First-principles data

| crystal | case | method | remark | result |
|---|---|---|---|---|
| orthorhombic (Pca2_1) Hf0.5Zr0.5O2(001) ferroelectric capacitor with W(110) electrodes at zero bias | down-polarized monodomain film of 8 cation planes, chemically ordered, abrupt contacts, mismatch taken up by straining the bcc W, cubic fluorite as the zero of P, top contact with a complete Sc layer replacing the outermost cations and 1/2 O missing per cation replaced | PBEsol with a finer k-mesh on r2SCAN+rVV10 geometries | the same calculation in HSE06 missed its lab check | EC − EF at the interface that the polarisation points away from 2.09 eV; Φn (P pointing toward the interface) 1.77 eV; Φp (P pointing away from the interface) 1.96 eV; p-type Schottky barrier with polarisation pointing towards the interface 2.28 eV |
| WSe2 (5L, AbA-BcB-CbC-AcA-CaC) | sites labeled bottom to top, uppercase for anions and lowercase for cations | rev-vdW-DF2 | not checked against measurements; sensitive to the choice of valence shells | interlayer binding energy per van der Waals gap 22.79 meV/Å^2 |
| reaction of adsorbed AlH3F with adsorbed ZrF3 to adsorbed ZrHF3 and adsorbed AlH2F on Al-terminated D0₂₃-ZrAl3(110) | - | harmonic transition-state theory on optB88-vdW//rev-vdW-DF2 | the same calculation in rev-vdW-DF2 missed its lab check on barriers | log10(kf/s⁻¹) at 200 °C, per site at unit coverages 10.3; log10(kf/s⁻¹) at 300 °C, per site at unit coverages 10.8; log10(kf/s⁻¹) at 400 °C, per site at unit coverages 11.2; log10 of the reverse rate constant in s⁻¹ at 300 °C, per site at unit coverages 4.1 |
| SiMe3(NMe2) adsorbed on diamond(111), with one H on each top C atom | molecular adsorbate, areal density 1.14 nm⁻² | r2SCAN+rVV10 | - | E_def(surface) 0.00 eV; adsorbate deformation energy 0.01 eV; adsorbate-slab interaction energy, excluding deformation energies -0.51 eV; nonlocal dispersion component of E_ads -0.42 eV |